Simulation summary

* Au$_{2}$In (Cmcm), lattice fixed to that of Li$_{2}$In: GGA-PBEsol ⟨d$_{NN}$⟩ 2.796 Å, average distance from the Au site to the atoms in its nearest-neighbour shell 2.973 Å
* Ta$_{4}$Ti$_{3}$ (P6/mmm), lattice fixed to that of Ta$_{4}$V$_{3}$: r²SCAN ⟨d$_{NN}$⟩ 2.602 Å, average distance from the Ti site to its 4 nearest neighbors 2.485 Å
* Sc$_{4}$InAl (P$\bar{6}$m2), sheared by +4.5% between the [0001] and [1$\bar{1}$00] axes: r²SCAN ⟨d$_{NN}$⟩ 2.922 Å, shortest Sc–X distance (X in the first shell) 2.864 Å, maximum distance from Sc to its first-shell neighbors 3.346 Å
* Ta3Nb4 (I4/mmm), +1.5% biaxial strain in the (110) plane, other dimensions held: r²SCAN ⟨d$_{NN}$⟩ 2.873 Å, shortest Nb–X distance (X in the first shell) 2.867 Å, maximum distance from Nb to its first-shell neighbors 2.910 Å
* MoB$_{2}$ (molybdenum diboride) (I4$_{1}$/amd), lattice fixed to that of TaB$_{2}$: r²SCAN ⟨d$_{NN}$⟩ 2.000 Å, average distance from the Mo site to its 12 nearest neighbors 2.417 Å
* CsK2As (Fm-3m), on the lattice of CsK2Sb: r²SCAN ⟨d$_{NN}$⟩ 3.744 Å, average distance from the As site to its 8 nearest neighbors 3.744 Å
* epsilon-Cu$_{3}$Sn (Pmmn), sheared by +1.5% between the [010] and [100] axes: r²SCAN ⟨d$_{NN}$⟩ 2.606 Å, shortest Cu–X distance (X in the first shell) 2.578 Å
* V3N (P6322), on the lattice of W3N: r²SCAN ⟨d$_{NN}$⟩ 2.021 Å, average distance from the V site to its 2 nearest neighbors 2.021 Å
* InGa$_{3}$P$_{2}$Sb$_{2}$ (P$\bar{4}$m2), lattice fixed to that of InGa$_{3}$P$_{2}$As$_{2}$: r²SCAN ⟨d$_{NN}$⟩ 2.421 Å, average distance from the Sb site to its 4 nearest neighbors 2.584 Å
* InAlN2 (P3m1), +1.5% uniaxial strain along [0001], other dimensions held: r²SCAN ⟨d$_{NN}$⟩ 1.982 Å, shortest In–X distance (X in the first shell) 2.104 Å, maximum distance from In to its first-shell neighbors 2.216 Å
* CdSn$_{3}$O$_{4}$ (Amm2), (001) biaxial strain, ε$_{∥}$ = +2%, ε$_{⊥}$ = 0: r2SCAN+D3(BJ) ⟨d$_{NN}$⟩ 2.184 Å, shortest Cd–X distance (X in the first shell) 2.234 Å, maximum distance from Cd to its first-shell neighbors 2.267 Å
* LaRhSi (P4/nmm), lattice fixed to that of CaRhSi: GGA-PBEsol ⟨d$_{NN}$⟩ 2.632 Å, average distance from the La site to its 14 nearest neighbors 3.297 Å
* Cr$_{2}$MoFe (Fm$\bar{3}$m), lattice fixed to that of V$_{2}$MoFe: r²SCAN (remark: doubtful) ⟨d$_{NN}$⟩ 2.556 Å, average distance from the Cr site to its 8 nearest neighbors 2.556 Å
* RbK₃Na₂P₂ (P3m1), lattice fixed to that of RbK₃Na₂As₂: HSE ⟨d$_{NN}$⟩ 3.290 Å, average distance from the P site to its 3 nearest neighbors 3.096 Å
* zinc-blende AlAs (F-43m), +2.4% shear strain between [001] and [110]: r²SCAN ⟨d$_{NN}$⟩ 2.446 Å, shortest Al–X distance (X in the first shell) 2.446 Å, maximum distance from Al to its first-shell neighbors 2.470 Å
* LaAl (P6$_{3}$/mmc), lattice fixed to that of SrAl: r²SCAN ⟨d$_{NN}$⟩ 2.981 Å, average distance from the La site to its 6 nearest neighbors 3.363 Å
* MoRhNi (P6$_{3}$/mmc), lattice fixed to that of TaRhNi: GGA-PBEsol ⟨d$_{NN}$⟩ 2.509 Å, average distance from the Mo site to its 11 nearest neighbors 2.662 Å
* skippenite (Bi$_{2}$Se$_{2}$Te) (R$\bar{3}$m), (0001) biaxial strain, ε$_{∥}$ = +1.5%, ε$_{⊥}$ = 0: r2SCAN+D3(BJ) ⟨d$_{NN}$⟩ 2.959 Å, shortest Bi–X distance (X in the first shell) 2.885 Å, maximum distance from Bi to its first-shell neighbors 3.252 Å
* Lu$_{2}$OSeF$_{2}$ (R$\bar{3}$m), lattice fixed to that of La$_{2}$OSeF$_{2}$: HSE ⟨d$_{NN}$⟩ 2.406 Å, average distance from the Lu site to the atoms in its nearest-neighbour shell 2.455 Å
* LaTaO$_{4}$ (lanthanum tantalate) (I4$_{1}$/amd), lattice fixed to that of LaVO$_{4}$: HSE ⟨d$_{NN}$⟩ 1.914 Å, average distance from the Ta site to its 4 nearest neighbors 1.821 Å
* Cu3Au-type MnNi$_{3}$, (001) biaxial strain, ε$_{∥}$ = +1.6%, ε$_{⊥}$ = 0: r²SCAN ⟨d$_{NN}$⟩ 2.529 Å, shortest Ni–X distance (X in the first shell) 2.529 Å, maximum distance from Ni to its first-shell neighbors 2.549 Å
* CdPbGeO$_{4}$ (Pmc2$_{1}$), lattice fixed to that of CdSnGeO$_{4}$: r²SCAN ⟨d$_{NN}$⟩ 2.071 Å, average distance from the Pb site to its 6 nearest neighbors 2.170 Å
* Ba3As2O8 (R-3m), on the lattice of Ba3V2O8: r²SCAN ⟨d$_{NN}$⟩ 1.915 Å
* GeSiN$_{2}$O (Cm), (001) biaxial strain, ε$_{∥}$ = +1.5%, ε$_{⊥}$ = 0: r²SCAN ⟨d$_{NN}$⟩ 1.703 Å, shortest N–X distance (X in the first shell) 1.737 Å, maximum distance from N to its first-shell neighbors 1.849 Å
* Hf2TiS4Se2 (P3m1), on the lattice of Hf2SnS4Se2: r2SCAN+D3(BJ) ⟨d$_{NN}$⟩ 2.550 Å, average distance from the Ti site to its 6 nearest neighbors 2.536 Å
* Ga2PSb (Pmc21), on the lattice of Al2PSb: HSE ⟨d$_{NN}$⟩ 2.452 Å, average distance from the Ga site to its 4 nearest neighbors 2.521 Å
* Ba$_{3}$SSe$_{2}$ (Immm), lattice fixed to that of Sr$_{3}$SSe$_{2}$: GGA-PBEsol ⟨d$_{NN}$⟩ 3.033 Å, average distance from the Ba site to its 6 nearest neighbors 3.059 Å
* GaSeBr (P2$_{1}$/m), lattice fixed to that of GaSeCl: r2SCAN+D3(BJ) ⟨d$_{NN}$⟩ 2.322 Å, average distance from the Br site to the atoms in its nearest-neighbour shell 2.267 Å
* NOF (nitrosyl fluoride) (P2$_{1}$2$_{1}$2$_{1}$), under 3 GPa: rVV10 (remark: doubtful: the cells may differ in a second way, such as a distortion that only some of them made, so their differences needn't come from the stated change) ⟨d$_{NN}$⟩ 1.399 Å, shortest F–X distance (X in the first shell) 1.984 Å, maximum distance from F to its first-shell neighbors 1.984 Å
* AgAl$_{2}$Se$_{3}$I (Cm), lattice fixed to that of AgAl$_{2}$S$_{3}$I: r²SCAN ⟨d$_{NN}$⟩ 2.396 Å, average distance from the Se site to the atoms in its nearest-neighbour shell 2.431 Å
* Ag2Al2Se3Te (C2), -3% biaxial strain in the (001) plane, other dimensions held: r²SCAN ⟨d$_{NN}$⟩ 2.447 Å, shortest Al–X distance (X in the first shell) 2.364 Å, maximum distance from Al to its first-shell neighbors 2.571 Å
* MgAl$_{2}$GeN$_{4}$ (I$\bar{4}$2m), (100) biaxial strain, ε$_{∥}$ = +3%, ε$_{⊥}$ = 0: r²SCAN ⟨d$_{NN}$⟩ 1.935 Å, shortest N–X distance (X in the first shell) 1.902 Å, maximum distance from N to its first-shell neighbors 2.101 Å